DFT results

Sr2Si(CN2)4 (I-42m) was studied in r2SCANh, where its static dielectric constant equals 9.
Within r²SCAN, CaAlAsO4 (Ccc2) is found to have a static dielectric constant of 7.